Calculated properties

1. β-Ga2O3 (C2/m), Be on Ga's site next to Be on Ga's site, charge -1, spin 1/2, on the Ga site with 4 O at a mean 1.84 Å and the Ga site with 4 O at a mean 1.84 Å, about Cs symmetry, nucleus: Ga with 6 O at 1.92 to 2.21 Å, 4.41 Å from the atom with the most spin, mean of 2 alike: HSE nuclear quadrupole coupling constant (NQCC) of gallium-69 11.8 MHz, asymmetry of the EFG tensor 0.74, local spin population from Voronoi analysis 0.000 electrons
2. wurtzite GaN (P63mc), Be on Ga's site next to Be on Ga's site, charge -1, spin 1/2, about Cs symmetry, nucleus: Ga with 4 N at 1.93 to 1.96 Å, 1.94 Å from the atom with the most spin, mean of 2 alike: r²SCAN on HSE06 geometries nuclear quadrupole coupling constant (NQCC) of gallium-69 11.0 MHz, local spin population from Voronoi analysis -0.006 electrons